Calculated properties

Formula & Space group & Case & Theory & Remark & Result \\
\hline
1.0×10²¹ cm⁻³ As-doped SiC (polytype 4H, P63mc, C-site dopant fraction 2.08%) & - & r2SCAN cell dimensions of the dopant-free crystal, periodic neutral dopants, h site 4-fold coordinated by Si, local point group 3m, spin-orbit effects excluded & r2SCAN & not checked against measurements; another form is close in energy, and other methods may prefer it & host-core-aligned shift of the valence band maximum (VBM) with doping 0.023 eV; Bloch character retained by the valence band edge 96 %; As share of the VB edge 4.2 %; change in CBM energy due to doping, with the host atom cores as reference -0.089 eV; Bloch spectral weight of the CB edge 99 %; projection of the CBM state onto As 1.8 % \\
vacancy-compensated Nd-doped Pca2₁ HfO2, Nd on 18.8% of cation sites and vacancies on 4.69% of O sites & - & no applied stress, one SQS realization with cell contents Hf26Nd6O61 & HSE06 & the polar phase is strongly distorted & mean static k value at fixed strain 23.2; static dielectric constant along the long a axis at fixed strain 21.4; static dielectric constant along b at fixed strain 23.8; ε33^S (static, polar axis c) 24.4 \\
amorphous SiO2 with an areal OH density of 4.1 groups/nm² & - & reaction O-H* + (O)2MoCl3* → (O)3MoCl2* + HCl (later ligand exchange; following O-H* + MoCl5 → O-MoCl4* + HCl and then O-H* + O-MoCl4* → (O)2MoCl3* + HCl; the grafted Mo is bonded to two O of the surface), 1.45 nm² surface cell & RPBE//r2SCAN+rVV10 & r2SCAN+rVV10 missed its lab check on barriers; one patch of a glass that a learned potential made & forward reaction barrier, Ea,fwd 0.94 eV; reverse activation energy from the adsorbed products 0.08 eV; ΔE‡_overall, largest rise from any state to a subsequent one, desorption step included 0.94 eV \\
Al7ScN8 & Cm & W_i center, chemically ordered alloy & HSE06 & a lower state may be missing; a further charge may be stable; this method missed its lab check & highest stable charge state 6 e; lowest value of q among the stable charge states 0.00 e \\
Pt & Fm-3m & H adatom on the (111) surface, unreconstructed vicinal (557) surface, close-packed A-type steps (square microfacet), terrace width 13.6 Å, one H per 8.3 Å of step edge, adsorbed mid-terrace and bonded to 1 terrace Pt & r2SCAN+rVV10 on rescaled PBEsol geometries & not checked against measurements; a single point with large forces left, so relaxing it would change the energy & E − E(most stable terrace site) 0.00 eV \\
aqueous cleavage of the Si-O bond of Si(CH=CH2)(OH)2-OSiH3 (a cluster model of a low-k film or a silane's monolayer) by HF2⁻ & - & plus 3 explicit H2O, etchant conc. 1 M, proceeding associatively & ωB97M-V/C-PCM//B3LYP-D4 & this method missed its lab check; the change with temperature is unreliable & decadic logarithm of the Eyring–Polanyi rate per bond in s⁻¹ at 80 °C with etchant at 1 mol dm⁻³ 3.0 \\
near-interfacial V_O in an amorphous HfO2/InGaZn4O7 bilayer, both layers amorphous & - & 2.7 angstroms inside the InGaZn4O7 (amorphous) from interface 1 & TASK & one site in one model; one charge is only metastable; the glass itself may hold the carrier; includes a wider rearrangement of the stack; a lower structure may be missing; the same calculation in HSE06 missed its lab check & (+2/+1) charge transition level above the a-InGaZn4O7 VBM 2.99 eV \\
O solute at the Σ5 (310)[001] STGB in bcc Mo & - & interstitial solute, areal density 1.27 nm⁻² & r2SCAN & - & smallest distance between an oxygen atom and any molybdenum atom 2.12 angstrom; net atomic charge of the O solute from Bader analysis -1.26 e; increase in normal expansion over the pure, solute-free grain boundary 0.04 angstrom \\